First-principles data

| Crystal | Case | Functional | Remark | Result |
|---|---|---|---|---|
| gas-phase oxidative addition CoCp(CO) + GeH4 → CoH(GeH3)Cp(CO) | - | collision-limit rate theory on r²SCAN-D4//ωB97X-D3(BJ) | the same calculation in ωB97M-V missed its lab check on rates; no saddle was found, and the real rate may be far lower; needs a change of spin, so may be far slower; may be far slower at low pressure | log10 of the upper limit to the high-pressure rate constant (cm³ molecule⁻¹ s⁻¹) for the singlet pathway at 100 °C -9.5; log10 of the upper limit to the high-pressure rate constant (cm³ molecule⁻¹ s⁻¹) for the singlet pathway at 200 °C -9.5; log10 of the upper limit to the high-pressure rate constant (cm³ molecule⁻¹ s⁻¹) for the singlet pathway at 300 °C -9.4; log10 of the upper limit to the high-pressure rate constant (cm³ molecule⁻¹ s⁻¹) for the singlet pathway at 400 °C -9.4 |
| amorphous In-Ga-Zn-O (In:Ga:Zn = 2:3:1) | O atom (bonded to 1 In and 2 Ga; 2.89 Å from the defect) at an O vacancy holding one H (charge +1; as H on metal; the missing O was bonded to 1 In and 2 Ga; nearest metals Ga at 1.6 Å, In at 2.5 Å, Ga at 2.8 Å, Ga at 2.8 Å and In at 3.2 Å) | DFT-r2SCAN | such values missed their lab check; a learned potential made the glass; includes a lasting rearrangement of the glass | ¹⁷O quadrupolar coupling constant C_Q 3.86 MHz; ηQ 0.48 |
| amorphous In-Ga-Zn oxide (In:Ga:Zn = 2:1:2) | O atom (bonded to 1 In and 2 Ga at 1.86 to 2.08 Å), defect-free, quenched sample 6 | LAK on r²SCAN geometries | such values missed their lab check; a learned potential made the glass | ¹⁷O quadrupolar coupling constant C_Q 5.18 MHz |
| GaN(10-10) with NH2 on every surface Ga and H on every surface N, one per atom | reaction N-GaMe2* + NH2 → N-GaMe(NH2)* + Me (ligand's substitution by a radical; following N-H* + GaMe3 → N-GaMe2* + CH4; the grafted Ga is bonded to one N and one NH2 of the surface), 0.99 nm² cell | r²SCAN+rVV10 | not checked against measurements | adsorption energy before reaction (negative if bound) -0.22 eV; reaction energy with both reactants and products at infinite separation -0.88 eV; reaction energy from separated reactants to adsorbed products, before desorption -1.12 eV; energy cost of desorbing the gaseous product from the surface 0.24 eV |
| Si0.5Ge0.5(100), with OH on each dimer's Si and H on its Ge, on alternate sides of the row | surface Ge atom (bonded to H, Si and Ge, and to C of the adsorbate; 1.4 Å below the adsorbate-free surface's top heavy atom) beside reacted hexafluoroacetylacetone (enol) (inserted into a surface Ge-Si bond), coverage 0.82 per nm² | HSE06 ΔSCF on r²SCAN+rVV10 geometries | its lab check passed, but had no case like this; one random arrangement of the alloy; a 3p hole stands in for the 3d one; other products may be lower | Ge 3d5/2 BE (vs. E_vac of the adsorbate-free surface, one-point calibration to experiment) 34.13 eV; Ge 3d5/2 binding energy shift relative to the substrate peak 0.70 eV |
| MFM capacitor at 0 V (ferroelectric: tetragonal P4mm BaTiO3 (001), both electrodes: Pt (001)) | 17 cation planes thick, ending in BaO, fcc Pt strained to fit the film, abrupt single-domain model, with La in place of all the outermost cations at its top interface, polarized away from the top interface | RPBE on r²SCAN+rVV10 geometries | not checked against measurements | E⊥ in the film (normal to the film plane, negative if opposing P) 0.4 MV/cm |
| reaction Ir(MeCp)(cod)* → Ir(cyclo[CCH2CH2CHCHCH2CH2CH])(MeCp)* + H* on Ir(111) precovered with 7.4 O per nm² | 1.61 nm² cell, cod: 1,5-cyclooctadiene | RPBE//rev-vdW-DF2 | includes a transfer of charge that depends on the cell, and is probably overstated; the reactant is unbound in this method, so this means little | activation barrier relative to the adsorbed reactant 1.94 eV |
| AlCl2F(ads) → AlCl2(ads) + F(ads) over F-precovered (11.7 per nm²) Al/Ir-terminated IrAl(110) | 1.02 nm² cell | rev-vdW-DF2 | this method missed its lab check on clean surfaces' barriers; the surface itself rearranges; an adsorbed state may be short-lived; the layer has a lower arrangement that the search missed; the layer rearranges into a higher form than its reference, and a lower one may exist; may include a further rebuilding of the surface; only an estimate, as no saddle converged | activation barrier relative to the adsorbed reactant 1.50 eV |
| Ni substituting for Ti at the (131) twin boundary in C54 TiSi2 | 1.37 solute atoms per nm², with a the shortest axis and c the longest | DFT-PBEsol | not checked against measurements | E_seg (best site, relative to the matching site in bulk TiSi2, negative if bound) -0.75 eV |
| polar orthorhombic (Pca21) Hf0.5Zr0.5O2 with Sr on 3.12% of the cation sites and Ta on 6.25% of the cation sites | stress-free, one quasi-random Zr15Hf14Ta2SrO64 cell | r²SCAN+rVV10 | not checked against measurements | average high-frequency dielectric constant ε∞ 4.92 |
| TiN(001)/monoclinic ZrO2(010)/TiN(001) capacitor with excess oxygen (5.5 atoms/nm²) | Zr atom (bonded to 6 O at 2.04 to 2.21 Å; bonded to the added O; 3.1 Å into the monoclinic ZrO2(010) from the electrode's outer plane) at interstitial O (4.3 Å into the monoclinic ZrO2(010) from the electrode's outer plane) in a stack | r²SCAN ΔSCF | atoms' shifts narrowly missed their lab check; one small model of the interface; includes a wider rearrangement of the stack; a final state screened by an electron from the metal, up to 1 eV under the poorly screened one; the oxide's binding energies are probably too high | Zr 3d chemical shift with respect to ZrF4 vapour (solid's binding energy from the Fermi level, vapour's from the vacuum level) -9.17 eV |
| clean TiC(100) with adsorbed O2 | coverage 0.82 per nm², intact | vdW-DF2 | at best metastable, as a reacted form is lower in r2SCAN+rVV10 | shortest O-Ti bond length between adsorbate and surface 1.96 Å |